Calculations on ordered In0.4Ga0.4Al0.2Sb (space group R3m) with DFT-HSE06 yield a volume of 31.4 Å³ per atom.
Calculations on PbCd2Se2S (space group Cm) with DFT-r2SCAN yield a mean distance from S to its 3 nearest neighbours of 2.528 Å and a mean distance from Se to its 3 nearest neighbours of 2.714 Å.
Calculations on YZrZnCd (space group I4/mmm) with PET-MAD-S 1.6 (machine-learned potential) yield a transverse speed of sound in a polycrystal of 1.593 km/s and an elastic Debye temperature of 191.0 K.
Calculations on Pb2Nb2O7 (space group C2/m) with optPBE-vdW (remark: doubtful: it relaxed to a cell whose proportions differ from the given one's by over 8%) yield a hole mass (harmonic mean over directions) of 1.291 m_e.